We ran PET-OMAD-S (machine-learned potential) on Ti4GaSn (space group #187) and found that its G_VRH is 55.62 GPa, its modulus of elasticity (Hill average) is 145.0 GPa, its elastic tensor component C11 is 203.1 GPa, its elastic tensor component C12 is 125.5 GPa, its elastic tensor component C13 is 46.48 GPa and its elastic tensor component C33 is 265.3 GPa.
When NbWMo2 (space group #216) is calculated with MACE-MPA-0 (machine-learned potential), the G_VRH is 109.2 GPa, the modulus of elasticity (Hill average) is 293.4 GPa, the elastic tensor component C11 is 536.1 GPa, the elastic tensor component C12 is 199.4 GPa, the elastic tensor component C44 is 81.21 GPa and the Poisson's ratio ν_H in the Hill approximation is 0.343.
When Y5ScN6 (space group #12) is calculated with PBEsol, the G_VRH is 131.3 GPa, the modulus of elasticity (Hill average) is 315.3 GPa, the Poisson's ratio ν_H in the Hill approximation is 0.201, the polycrystalline longitudinal elastic wave velocity v_l is 7.810 km s⁻¹, the transverse acoustic velocity v_T in polycrystalline form is 4.778 km s⁻¹ and the Debye temperature from elastic wave velocities is 654.8 K.
When Ga4SnSb2Te (space group Fmm2) is calculated with r²SCAN, the G_VRH is 29.25 GPa, the modulus of elasticity (Hill average) is 72.79 GPa, the Poisson's ratio ν_H in the Hill approximation is 0.244, the polycrystalline longitudinal elastic wave velocity v_l is 3.992 km s⁻¹, the transverse acoustic velocity v_T in polycrystalline form is 2.322 km s⁻¹ and the Debye temperature from elastic wave velocities is 248.5 K.
When CaYSn2 (space group #123) is calculated with PET-MAD-S 1.6 (machine-learned potential), the G_VRH is 23.00 GPa, the modulus of elasticity (Hill average) is 59.48 GPa, the elastic tensor component C11 is 75.72 GPa, the elastic tensor component C12 is 26.20 GPa, the elastic tensor component C13 is 33.43 GPa and the elastic tensor component C33 is 98.46 GPa.
When Ba2PdGe (space group #160) is calculated with PET-MAD-S 1.6 (machine-learned potential), the G_VRH is 5.71 GPa, the modulus of elasticity (Hill average) is 15.25 GPa, the elastic tensor component C11 is 40.47 GPa, the elastic tensor component C12 is 19.60 GPa, the elastic tensor component C13 is 2.68 GPa and the elastic tensor component C33 is 22.20 GPa.
We ran SevenNet-l3i5 (machine-learned potential) on CrMoPt2Ni12 (space group #65) and found that its G_VRH is 65.74 GPa, its modulus of elasticity (Hill average) is 179.0 GPa, its maximum zone-centre vibrational frequency of the computational cell is 268.4 1/cm, its alloy formation enthalpy from the Fmmm parent compounds CrPtNi6 and MoPtNi6 is -4.084 meV/atom, its Poisson's ratio ν_H in the Hill approximation is 0.361 and its polycrystalline longitudinal elastic wave velocity v_l is 5.240 km s⁻¹.
We ran r²SCAN on NaRhS2 (space group #164) and found that its G_VRH is 41.35 GPa, its modulus of elasticity (Hill average) is 104.9 GPa, its elastic tensor component C11 is 161.1 GPa, its elastic tensor component C12 is 56.35 GPa, its elastic tensor component C13 is 40.64 GPa and its elastic tensor component C33 is 102.3 GPa.
When Ga8SeS7 (space group #8) is calculated with PET-MAD-S 1.6+D3(BJ) (machine-learned potential), the G_VRH is 22.12 GPa, the modulus of elasticity (Hill average) is 55.65 GPa, the maximum zone-centre vibrational frequency of the computational cell is 376.3 1/cm, the alloy formation enthalpy from the P-6m2 parent compounds GaSe and GaS is 3.625 meV/atom and the Poisson's ratio ν_H in the Hill approximation is 0.258.
When ScInGa2O6 (space group #44) is calculated with PBEsol, the G_VRH is 77.96 GPa, the modulus of elasticity (Hill average) is 205.7 GPa, the maximum zone-centre vibrational frequency of the computational cell is 659.8 1/cm, the alloy formation enthalpy from the P63/mmc parent compounds InGaO3 and ScGaO3 is 17.67 meV/atom, the Poisson's ratio ν_H in the Hill approximation is 0.319 and the polycrystalline longitudinal elastic wave velocity v_l is 7.102 km s⁻¹.
We ran r²SCAN on Mg2SeTe (space group #122) and found that its G_VRH is 15.75 GPa, its modulus of elasticity (Hill average) is 42.19 GPa, its elastic tensor component C11 is 55.88 GPa, its elastic tensor component C12 is 37.61 GPa, its elastic tensor component C13 is 37.63 GPa and its elastic tensor component C33 is 55.70 GPa.
We ran MACE-MPA-0 (machine-learned potential) on VRu2Si (space group #131) and found that its G_VRH is 113.5 GPa, its modulus of elasticity (Hill average) is 299.3 GPa, its elastic tensor component C11 is 392.7 GPa, its elastic tensor component C12 is 217.3 GPa, its elastic tensor component C13 is 209.6 GPa and its elastic tensor component C33 is 421.5 GPa.
We ran PET-OMat-S (machine-learned potential) on Ca2Au3InGa4 (space group #115) and found that its G_VRH is 15.37 GPa, its modulus of elasticity (Hill average) is 42.67 GPa, its elastic tensor component C11 is 73.50 GPa, its elastic tensor component C12 is 50.49 GPa, its elastic tensor component C13 is 60.93 GPa and its elastic tensor component C33 is 94.21 GPa.
We ran MACE-MPA-0 (machine-learned potential) on Ta2MoMnRu2 (space group #107) and found that its G_VRH is 64.97 GPa, its modulus of elasticity (Hill average) is 177.7 GPa, its maximum zone-centre vibrational frequency of the computational cell is 267.6 1/cm, its Poisson's ratio ν_H in the Hill approximation is 0.367, its polycrystalline longitudinal elastic wave velocity v_l is 4.859 km s⁻¹ and its transverse acoustic velocity v_T in polycrystalline form is 2.225 km s⁻¹.
We ran MACE-MPA-0 (machine-learned potential) on Y2PTe (space group #166) and found that its G_VRH is 45.39 GPa, its modulus of elasticity (Hill average) is 112.1 GPa, its elastic tensor component C11 is 137.0 GPa, its elastic tensor component C12 is 36.10 GPa, its elastic tensor component C13 is 46.66 GPa and its elastic tensor component C33 is 104.8 GPa.
When Zr6Ru2LiZn3 (space group #107) is calculated with PET-OMAD-S (machine-learned potential), the G_VRH is 41.79 GPa, the modulus of elasticity (Hill average) is 111.9 GPa, the maximum zone-centre vibrational frequency of the computational cell is 396.8 1/cm, the alloy formation enthalpy from the P4/mmm parent compounds Zr3RuZn2 and Zr3RuLi2 is -18.69 meV/atom, the Poisson's ratio ν_H in the Hill approximation is 0.339 and the polycrystalline longitudinal elastic wave velocity v_l is 4.776 km s⁻¹.